With HSE06@PBE, we obtain for the sodium silver iodide NaAg₃I₄ (No. 215) ((001)-plane biaxial strain: -1.5%) a calculated minimum direct band gap of 2.870 eV. With PBE0@PBE, we obtain for ordered MoS₁.₂₅Se₀.₂₅Te₀.₅ (No. 8) (+1.5% (100) biaxial strain, out-of-plane dimension fixed) a calculated minimum direct band gap of 1.710 eV. Calculations on Al₂InB₃N₆ (No. 38) with r2SCAN+D3(BJ) yield a calculated minimum direct band gap of 2.043 eV. With PBE, we obtain for ordered MgSn₀.₅Ge₀.₅O₃ (No. 146) a calculated minimum direct band gap of 3.095 eV.